Calculated properties

## bare Ru(0001), bis(ethylcyclopentadienyl)ruthenium adsorbed on a full inhibitor layer of FC6H4NH2 (bound by FC6H4NH2 → C6H5NF* + ½ H2; 2.5 per nm²), 1.57 nm² cell
optB88-vdW//r²SCAN+rVV10 results
remark: not checked against measurements
molecular ΔE_ads (negative for binding): -1.01 eV